Computed values

formula; symmetry; functional; volume [Å³/atom]
Sc2SnS4; C2/m, monoclinic; SOGGA; 22.5